Formula  Case  Method  Remark  Initial-state contribution to the O 1s binding energy shift from the average over O atoms in the defect-free film [eV]  Initial-state O 1s core-level binding energy shift relative to the same atom in the defect-free structure [eV]
gallium zinc oxide (amorphous, 1 Ga per 2 Zn)  O atom (bonded to 1 Ga and 2 Zn; 3.58 Å from the defect) at interstitial H (charge +1; as a hydroxyl; nearest metals Zn at 2.4 Å, Ga at 2.4 Å, Zn at 2.5 Å, Zn at 2.7 Å and Ga at 2.9 Å)  DFT-r2SCAN  not checked against measurements; a learned potential made the glass; without the cell's charged background, about 0.2 eV higher per unit of positive charge; with the core hole its sign may differ  -0.40  0.07